- ZrNi₁₅Sb₄ (P4/mmm): DFT (r2SCAN) density of states at the Fermi energy 0.76 per eV per atom
- PtAu₂Sn₂Sb₂ (C2/m): DFT (r2SCAN) average Bader volume of Pt 22.5 Å^3, average Bader volume of Au 24.1 Å^3, average Bader volume of Sn 21.4 Å^3, average Bader volume of Sb 24.9 Å^3